Calculations on WTe2 (Pmn21) (r2SCAN structure, axes a < b < c) with DFT-PBEsol (remark: without dispersion, so weakly bound layers or chains may lie too far apart; its Fermi surface is small, so slight doping could change this greatly) yield a (ρ₀λ)_a, constant mean free path of 138 ×10⁻¹⁶ Ω m², a ρλ along the b axis at constant λ of 101 ×10⁻¹⁶ Ω m², a resistivity–mean free path product for transport along c, constant-λ approximation of 592 ×10⁻¹⁶ Ω m² and a resistivity-mean free path product ρλ in the constant-λ approximation (from the orientationally averaged conductivity) of 159 ×10⁻¹⁶ Ω m². Calculations on the Fᵢ–Hᵢ complex in indium gallium zinc oxide (InGaZnO₄) (P2/m) (Ga and Zn ordered in rows, charge 0, C1 symmetry, local vibrational mode: the 2nd highest of 6, a bend or wag of H across its bond to O) with PBEsol at r²SCAN's lattice yield an ω_harm (84-site cell, 1 k-point) of 1035 cm-1. With r²SCAN-D4//PBE0-D3(BJ), we obtain for gaseous MnI an energy of the broken-symmetry quintet relative to the septet of 76.7 kJ/mol. With DFT (r2SCAN), we obtain for vacancy-assisted diffusion of substitutional Pd on Cu sites in Cu (Fm-3m) (path: the lowest for long-range travel) (remark: a rival form or path lies close; the same calculation in PBEsol missed its lab check) a lowest eigenvalue of the saddle-point elastic dipole tensor relative to the orientation-averaged ground state (positive for lattice expansion) of -3.2 eV, an intermediate principal value of the saddle-point elastic dipole tensor relative to the orientation-averaged ground state (positive = expansive) of 0.8 eV and a largest eigenvalue of ΔP_ij = P_ij(saddle) − ⟨P_ij(ground state)⟩ averaged over orientations (positive for lattice expansion) of 5.4 eV. Calculations on MoCl₄* + SiI₃* → MoCl₃* + SiClI₃* on Mo₃Si(110) (Si termination) with optB88-vdW//rev-vdW-DF2 (remark: this method puts whole depositions too far uphill) yield a reaction energy at infinite separation of the adsorbed species of -0.17 eV. With harmonic transition-state theory on optB88-vdW//rev-vdW-DF2, we obtain for splitting of chemisorbed PH₂ into adsorbed PH and a hydrogen adatom on Si-terminated MoSi₂(112) with the tetragonal structure (remark: the same calculation in rev-vdW-DF2 missed its lab check on barriers) a log10 of the rate constant of the forward reaction in s⁻¹ at 200 °C of 5.9, a log10 of the rate constant of the forward reaction in s⁻¹ at 300 °C of 7.0, a log10 of the rate constant of the forward reaction in s⁻¹ at 400 °C of 7.7 and a log10 of the reverse rate constant in s⁻¹ at 300 °C, per site at unit coverages of 3.9. Calculations on an O atom (bonded to 2 In and 1 Zn; 3.61 Å from the defect) at an O vacancy (charge +2; the missing O was bonded to 1 Ga and 2 Zn; nearest metals Zn at 1.9 Å, Zn at 2.1 Å, Ga at 2.6 Å, Ga at 3.1 Å and Zn at 3.2 Å) in amorphous indium gallium zinc oxide with an atomic ratio of In:Ga:Zn = 1:1:2 with LAK on r²SCAN geometries (remark: such values missed their lab check; a learned potential made the glass) yield a C_Q(¹⁷O) of 4.75 MHz. Calculations on an isolated pair of neutral Co and Pd atoms (lowest electronic state found, head-on collision, by centre-of-mass energy) with scalar-relativistic LDA (remark: not checked against measurements) yield a minimum interatomic separation R_min in a collision at 1 eV of 1.653 Å, a minimum interatomic separation R_min in a collision at 3 eV of 1.588 Å, a minimum interatomic separation R_min in a collision at 10 eV of 1.450 Å, a minimum interatomic separation R_min in a collision at 30 eV of 1.266 Å, a minimum interatomic separation R_min in a collision at 100 eV of 1.030 Å and a minimum interatomic separation R_min in a collision at 300 eV of 0.811 Å.